compound & symmetry & functional & formation enthalpy [eV atom⁻¹] \\
\hline
GeSi₁₁ & No. 8 & DFT-PBEsol & 0.01 \\